Relaxed structures from a DFT study of Au on Mg's site in MgO (Fm-3m)

They can include metastable forms and reference structures, such as a clean host or a free molecule. Learned potentials proposed many of the starting structures, and made any amorphous part.

A periodic cell (AuMg79O80, charge +1, net moment 2 μB), relaxed in HSE06:
160
Lattice="4.2038 8.4076 -8.4076 8.4076 8.4076 4.2038 8.4076 -8.4076 4.2038" pbc="T T T"
O 8.407 4.204 -6.301
Mg 4.205 6.299 -6.314
O 6.306 6.306 -6.307
Mg 8.407 6.312 -6.3
Mg 6.308 8.405 -6.314
O 8.404 8.409 -6.303
O 8.407 2.102 -4.197
Mg 10.51 2.102 -4.205
Mg 4.205 4.197 -4.209
O 6.307 4.202 -4.203
Mg 8.408 4.208 -4.199
O 10.51 4.204 -4.205
O 4.205 6.299 -4.205
Mg 6.308 6.298 -4.206
O 8.406 6.308 -4.202
Mg 10.51 6.306 -4.205
O 6.297 8.416 -4.196
Mg 8.414 8.405 -4.205
O 10.51 8.407 -4.205
Mg 12.605 8.405 -4.205
O 8.412 10.509 -4.203
Mg 10.51 10.509 -4.205
O 10.51 12.612 -4.205
Mg 12.605 12.614 -4.205
Mg 12.613 2.102 -2.155
Mg 6.309 0.007 -2.102
O 8.411 0.001 -2.1
Mg 10.509 -0.003 -2.109
O 12.613 -0.001 -2.109
O 2.101 2.102 -2.104
Mg 4.204 2.102 -2.103
O 6.306 2.102 -2.103
Mg 8.402 2.102 -2.107
O 10.512 2.102 -2.107
O 14.713 2.102 -2.108
O 4.204 4.195 -2.103
Mg 6.309 4.197 -2.102
O 8.411 4.202 -2.1
Mg 10.509 4.206 -2.109
O 12.613 4.204 -2.109
Mg 14.715 4.206 -2.11
O 16.812 4.202 -2.099
O 6.306 6.299 -2.102
Mg 8.415 6.299 -2.102
O 10.513 6.303 -2.101
Mg 12.613 6.312 -2.11
O 14.713 6.306 -2.103
Mg 16.814 6.299 -2.096
Mg 6.339 8.373 -2.103
O 8.413 8.407 -2.102
Mg 10.516 8.403 -2.103
O 12.615 8.409 -2.107
Mg 14.711 8.405 -2.096
O 16.814 8.407 -2.097
Mg 8.46 10.509 -2.101
O 10.517 10.509 -2.103
Mg 12.607 10.509 -2.098
O 14.714 10.509 -2.098
Mg 16.813 10.509 -2.051
Mg 10.516 12.616 -2.103
O 12.615 12.61 -2.107
Mg 14.711 12.613 -2.096
O 12.612 2.102 -0.069
Mg 6.307 -2.095 0.001
O 8.408 -2.102 -0.001
Mg 10.509 -2.109 -0.003
O 2.101 0.001 -0.003
Mg 4.203 0.007 0.003
O 6.304 0.001 0
Mg 8.401 -0.002 -0.003
O 10.519 0.008 0.008
Mg 12.612 -0.035 -0.035
Mg 2.107 2.102 -0.007
O 4.203 2.102 -0.001
Mg 6.3 2.102 -0.006
O 8.403 2.102 -0.001
Mg 10.477 2.102 -0.035
Mg 14.747 2.102 -0.034
Mg 4.203 4.197 0.003
O 6.304 4.202 0
Mg 8.401 4.206 -0.003
O 10.519 4.196 0.008
Mg 12.612 4.238 -0.035
O 14.704 4.196 0.008
Mg 16.822 4.206 -0.001
Mg 6.307 6.298 0.001
O 8.408 6.306 -0.001
Mg 10.509 6.313 -0.003
O 12.612 6.312 -0.002
Mg 14.716 6.313 -0.002
O 16.814 6.303 0.002
Mg 18.917 6.306 -0.001
Mg 8.414 8.405 0.001
O 10.511 8.409 -0.002
Mg 12.612 8.414 -0.005
O 14.714 8.409 0.001
Mg 16.815 8.403 0.005
O 18.917 8.407 -0.001
Mg 10.516 10.509 0.004
O 12.612 10.509 -0.002
Mg 14.708 10.509 0.005
O 10.511 12.61 -0.002
Mg 6.306 -4.202 2.107
O 8.404 -4.205 2.097
Mg 10.506 -4.211 2.1
Mg 12.611 -2.156 2.101
O 6.303 -2.104 2.099
Mg 8.4 -2.108 2.1
O 10.509 -2.108 2.1
O 12.611 -0.069 2.101
Mg 6.299 -0.005 2.101
O 8.402 -0.001 2.1
Mg 10.476 -0.035 2.1
Mg 4.208 2.102 2.096
O 6.298 2.102 2.1
Mg 8.356 2.102 2.099
O 10.442 2.102 2.1
Au 12.611 2.102 2.101
O 14.781 2.102 2.101
Mg 6.299 4.208 2.101
O 8.402 4.204 2.1
Mg 10.476 4.238 2.1
Mg 14.747 4.238 2.101
O 16.821 4.204 2.102
O 12.611 4.272 2.101
O 6.303 6.308 2.099
Mg 8.4 6.312 2.1
O 10.509 6.312 2.1
O 14.714 6.312 2.102
Mg 16.823 6.312 2.102
O 18.92 6.308 2.102
Mg 12.611 6.359 2.101
O 8.404 8.409 2.097
Mg 10.506 8.414 2.1
O 12.611 8.416 2.101
O 8.408 -6.306 4.195
Mg 8.408 -4.199 4.196
O 10.509 -4.205 4.201
O 8.409 -2.1 4.199
Mg 10.507 -2.109 4.204
O 12.61 -2.108 4.203
O 10.518 0.008 4.193
Mg 12.611 -0.035 4.236
O 14.704 0.008 4.194
O 8.403 2.102 4.201
Mg 10.476 2.102 4.235
Mg 14.746 2.102 4.236
O 16.82 2.102 4.203
O 10.518 4.196 4.193
Mg 12.611 4.238 4.236
O 14.704 4.196 4.194
Mg 16.822 4.206 4.205
O 8.409 6.303 4.199
Mg 10.507 6.313 4.204
O 12.61 6.312 4.203
Mg 8.408 8.403 4.196
O 12.611 2.102 4.27
Mg 14.714 -0.003 6.311
O 14.711 2.102 6.309
Mg 16.82 2.102 6.309

A periodic cell (AuMg79O80, net moment 1 μB), relaxed in HSE06:
160
Lattice="4.2038 8.4076 -8.4076 8.4076 8.4076 4.2038 8.4076 -8.4076 4.2038" pbc="T T T"
Mg 4.205 6.296 -6.312
O 6.306 6.306 -6.307
Mg 8.406 6.315 -6.302
Mg 6.3 8.407 -6.302
O 8.404 8.416 -6.294
Mg 8.409 10.509 -6.3
O 8.404 12.603 -6.294
O 8.411 2.102 -4.203
Mg 10.51 2.102 -4.205
Mg 4.205 4.187 -4.22
O 6.311 4.192 -4.208
Mg 8.412 4.206 -4.204
O 10.51 4.204 -4.205
O 4.204 6.261 -4.229
Mg 6.305 6.288 -4.204
O 8.408 6.305 -4.205
Mg 10.51 6.306 -4.205
O 6.297 8.404 -4.195
Mg 8.406 8.405 -4.198
O 10.51 8.407 -4.205
O 8.411 10.509 -4.203
Mg 10.51 10.509 -4.205
O 10.51 12.612 -4.205
Mg 6.321 0.017 -2.102
O 8.421 0.008 -2.1
Mg 10.517 -0.003 -2.101
O 12.611 -0.008 -2.104
O 2.096 2.102 -2.102
Mg 4.204 2.102 -2.103
O 6.312 2.102 -2.103
Mg 8.415 2.102 -2.104
O 10.511 2.102 -2.106
Mg 12.612 2.102 -2.134
O 14.714 2.102 -2.103
O 4.204 4.173 -2.103
Mg 6.321 4.187 -2.102
O 8.421 4.195 -2.1
Mg 10.517 4.206 -2.101
O 12.611 4.211 -2.104
Mg 14.707 4.205 -2.098
O 6.33 6.261 -2.103
Mg 8.412 6.296 -2.102
O 10.51 6.306 -2.104
Mg 12.613 6.315 -2.108
O 14.713 6.306 -2.103
Mg 16.814 6.296 -2.098
Mg 6.291 8.359 -2.103
O 8.408 8.4 -2.103
Mg 10.511 8.405 -2.107
O 12.615 8.416 -2.116
Mg 14.719 8.407 -2.108
Mg 8.439 10.509 -2.103
O 10.511 10.509 -2.106
Mg 12.61 10.509 -2.11
O 14.712 10.509 -2.103
Mg 16.815 10.509 -2.072
Mg 10.511 12.614 -2.107
O 12.615 12.603 -2.116
Mg 14.719 12.612 -2.108
O 12.612 2.102 -0.09
Mg 6.305 -2.084 -0.002
O 8.408 -2.102 -0.001
Mg 10.51 -2.12 0
O 2.096 0.011 0.003
Mg 4.203 0.017 0.014
O 6.309 0.011 0.005
Mg 8.412 -0.001 0.005
O 10.519 -0.003 0.008
Mg 12.611 -0.049 0.014
Mg 2.101 2.102 0.001
O 4.204 2.102 0.005
Mg 6.308 2.102 0
O 8.408 2.102 -0.002
Mg 10.498 2.102 -0.014
Mg 14.726 2.102 -0.013
Mg 4.203 4.187 0.014
O 6.309 4.192 0.005
Mg 8.412 4.205 0.005
O 10.519 4.207 0.008
O 14.704 4.207 0.008
Mg 16.813 4.206 0.006
Mg 12.611 4.252 0.014
Mg 6.305 6.288 -0.002
O 8.408 6.306 -0.001
Mg 10.51 6.323 0
Mg 14.713 6.323 0
O 16.816 6.306 -0.001
Mg 18.917 6.306 -0.001
O 12.612 6.35 -0.025
Mg 8.403 8.407 -0.007
O 10.506 8.419 -0.007
Mg 12.613 8.424 -0.016
O 14.719 8.419 -0.005
Mg 16.819 8.405 0
O 18.917 8.407 -0.001
Mg 10.507 10.509 -0.002
O 12.611 10.509 -0.007
Mg 14.714 10.509 -0.003
O 10.506 12.6 -0.007
O 4.204 -4.196 2.102
Mg 6.299 -4.201 2.099
O 8.395 -4.212 2.098
Mg 10.495 -4.221 2.099
Mg 12.611 -2.204 2.101
O 6.306 -2.101 2.101
Mg 8.403 -2.111 2.1
O 10.485 -2.147 2.101
O 12.611 -0.268 2.101
Mg 6.304 -0.003 2.105
O 8.407 -0.008 2.101
Mg 10.525 -0.049 2.101
O 6.304 2.102 2.104
Mg 8.377 2.102 2.101
O 10.421 2.102 2.101
Au 12.611 2.102 2.101
O 14.802 2.102 2.101
Mg 6.304 4.206 2.105
O 8.407 4.212 2.101
O 16.816 4.212 2.1
Mg 10.525 4.252 2.101
Mg 14.698 4.252 2.101
O 12.611 4.471 2.101
O 6.306 6.305 2.101
Mg 8.403 6.315 2.1
Mg 16.82 6.315 2.102
O 18.917 6.305 2.1
O 10.485 6.35 2.101
Mg 12.611 6.407 2.101
O 14.738 6.35 2.101
O 8.395 8.416 2.098
Mg 10.495 8.424 2.099
O 12.611 8.438 2.101
O 8.404 -6.306 4.201
Mg 8.404 -4.201 4.201
O 10.504 -4.215 4.206
O 8.407 -2.103 4.203
Mg 10.51 -2.12 4.202
O 12.611 -2.147 4.227
Mg 8.41 -0.003 4.196
O 10.519 -0.003 4.193
Mg 12.612 -0.049 4.188
O 14.704 -0.003 4.194
O 8.404 2.102 4.201
Mg 10.497 2.102 4.214
Mg 14.725 2.102 4.216
O 16.815 2.102 4.204
Mg 8.41 4.206 4.196
O 10.519 4.207 4.193
O 14.704 4.207 4.194
Mg 16.811 4.205 4.197
Mg 12.612 4.252 4.188
O 8.407 6.306 4.203
Mg 10.51 6.323 4.202
O 12.611 6.35 4.227
Mg 8.404 8.405 4.201
O 12.611 2.102 4.291
O 12.612 -0.008 6.305
Mg 14.706 -0.003 6.303
O 14.711 2.102 6.308
Mg 16.808 2.102 6.305
